ScGaAlN3 in I4mm, No. 107, pressurized to 5 GPa; rSCAN; theoretical smallest direct gap: 1.207 eV
ZrSn2S3Se3 in P3m1, -0.5% biaxial strain in the (0001) plane; LDA; theoretical smallest direct gap: 0.684 eV